When LiTlHPO3 (C2) is calculated with r²SCAN+rVV10, the elastic constant (C44) is 13.3 GPa, the elastic constant (C55) is 8.3 GPa, the elastic constant (C66) is 10.6 GPa, the elastic constant (C15) is -1.9 GPa, the elastic constant (C25) is -3.6 GPa and the elastic constant (C35) is -6.3 GPa. We ran r²SCAN+rVV10 on S<sub>4</sub>SnTa (C2/m, No. 12) and found that its elastic constant (C44) is 45.9 GPa, its elastic constant (C55) is 30.7 GPa, its elastic constant (C66) is 18.3 GPa, its elastic constant (C15) is -13.4 GPa, its elastic constant (C25) is -2.6 GPa and its elastic constant (C35) is -34.2 GPa.